First-principles data

* near-interfacial V_O in model 2 of an amorphous SiO2/InGaZnO4 bilayer, both layers amorphous, a-SiO2 side of interface 2, d = 1.8 Å: HISS (remark: one site in one model; the same calculation in HSE06 missed its lab check) (+2/0) charge transition level above the VBM of amorphous InGaZnO4 3.42 eV